First-principles data

the transition state for diffusion of N into the Al-terminated Al3Ta(110) surface, 1.4 N atoms/nm², between its most stable site up to 2.15 Å deep and that 2.15 to 4.3 Å deep / rev-vdW-DF2 / largest atomic displacement in the host lattice: 0.35 Å / strain energy in the host matrix: 1.04 eV
O impurity at the fcc Cu Σ9 (114)[1$\bar{1}$0] symmetric tilt GB, 0.92 solute atoms per nm² / r²SCAN (remark: this method missed its lab check; a lower structure may exist) / solute segregation energy from its most stable site in bulk Cu to the most favourable segregation site (negative for exothermic segregation): -0.69 eV
clean Rh(111), H2 adsorbed, 0.99 nm² cell / RPBE//r²SCAN+rVV10 (remark: not checked against measurements; its electronic state is in doubt; r2SCAN+rVV10's magnetism here may be an artefact; the adsorbed molecule has a nearly broken bond) / ΔE$_{ads}$ for the molecularly adsorbed state (negative = stable): -0.21 eV
non-crystalline In–Ga–Zn oxide with [In]:[Ga]:[Zn] = 1:1:4, O atom (bonded to 1 Ga and 2 Zn; 3.29 Å from the defect) at an O vacancy holding one H (charge +1; as H on metal; the missing O was bonded to 1 Ga and 2 Zn; nearest metals Zn at 1.9 Å, Ga at 1.9 Å, Zn at 2.3 Å, Zn at 3.5 Å and In at 3.6 Å) / r²SCAN (remark: not checked against measurements; a learned potential made the glass; without the cell's charged background, about 0.2 eV higher per unit of positive charge; with the core hole its sign may differ) / ΔE$_{B}$(O 1s, initial state) with respect to the pristine-film O average: -0.19 eV / initial-state oxygen 1s core-electron binding energy minus that of the same atom without the defect: 0.15 eV
hydrogenated amorphous silicon carbonitride (SiCN:H) with 39% H (modelled as Si36N22C28H54), reaction Si-C + H2 → Si-H + H-C of one molecule with one Si-C bond, at one 1.89 Å bond picked as typical, with the attacked Si bonded to 1 N and 3 C, and the leaving C to 4 Si at angles of 89°, 104° and 132° to the bond / r²SCAN+rVV10 (remark: not checked against measurements; the glass is a bond-switching model) / pre-reactive complex energy relative to the separated reactants (free molecule and empty glass): 0.09 eV
Ti/h-BN free-standing monolayer with a pentagon-heptagon grain boundary, tilt angle 21.8°, homoelemental N-N bonds (one Ti atom) / RPBE on r²SCAN+rVV10 geometries (remark: the same calculation in r2SCAN+rVV10 missed its lab check; a lower path may be missing; the highest hop lies on one face, not in the crossing) / ΔE$_{TS}$ for atom permeation, referenced to the gas-phase atom: 0.44 eV / E$_{TS}$ for penetration vs. adatom on the pristine sheet: 0.81 eV
Al atom inserted into amorphous Y$_{2}$Si$_{2}$O$_{7}$, mean over cells' lowest sites / DD-PBE0 on r²SCAN geometries (remark: not checked against measurements; a learned potential made the glass; a charge between them is left out, as it didn't stay on the guest) / (3+/+) thermodynamic transition level above the valence band edge: 5.15 eV
polar orthorhombic (Pca21) HfO2 with Te on 6.25% of the cation sites, stress-free, one quasi-random Hf30Te2O64 cell, single domain, axis 1 the long one and 3 along the polarization as counted from fluorite / LDA (remark: not checked against measurements) / stiffness tensor element c$_{11}$: 410 GPa / stiffness tensor element c$_{22}$: 399 GPa / stiffness tensor element c$_{33}$: 388 GPa / stiffness tensor element c$_{23}$: 138 GPa / stiffness tensor element c$_{13}$: 134 GPa / stiffness tensor element c$_{12}$: 169 GPa
loss of one H atom from adsorbed CHCOH to the Ru(0001) surface, leaving CCOH* and H* / rev-vdW-DF2 (remark: not checked against measurements) / reaction energy relative to isolated adsorbed species, without coadsorbate interactions: 0.01 eV
normal Al-O bond near the interface of amorphous Al$_{2}$O$_{3}$ on bixbyite In$_{2}$O$_{3}$(001), 2.0 Å into the amorphous Al2O3 from interface 2, total charge 0, reaction: Al-O + H2 → Al-H + H-O / r²SCAN + harmonic transition-state theory (remark: one path at one site in one model; may include a change elsewhere in the stack; an end point may not be fully relaxed; the path dips below its start; only H's modes are counted, with one too many at the saddle; no tunnelling; not checked against measurements) / ratio of forward rate constants for H and D, k$_{f}$(H)/k$_{f}$(D), at 125 °C: 2.1 / ratio of forward rate constants for H and D, k$_{f}$(H)/k$_{f}$(D), at 400 °C: 1.6
a-InGaZnO$_{4}$ obtained at a quenching rate of 270 K ps⁻¹, 11 non-hydroxyl O atoms (those within 4 Å of the defect) at interstitial H (charge +1; as a hydroxyl; nearest metals Zn at 2.6 Å, Ga at 2.7 Å, In at 2.7 Å, Zn at 2.7 Å and Zn at 2.8 Å) / r²SCAN (remark: not checked against measurements; a learned potential made the glass; without the cell's charged background, about 0.2 eV higher per unit of positive charge) / average O 1s XPS binding-energy shift (initial-state approximation, referenced to the same atoms without the defect): 0.04 eV
5-cation-layer unsupported (110) slab of polar Pmn2_1 HfO$_{2}$, indexed on a 3.4 × 5.1 × 3.8 Å cell, with 2 H2O taken up on each face per 47 Å² cell / r²SCAN+rVV10 (remark: not checked against measurements; sensitive to the arrangement of H) / average Bader charge on the cations of cation plane 1, counting from the surface of higher vacuum energy: 2.66 e / average Bader charge on the cations of cation plane 2, counting from the surface of higher vacuum energy: 2.66 e / average Bader charge on the cations of cation plane 3, counting from the surface of higher vacuum energy: 2.66 e / average Bader charge on the cations of cation plane 4, counting from the surface of higher vacuum energy: 2.66 e / average Bader charge on the cations of cation plane 5, counting from the surface of higher vacuum energy: 2.66 e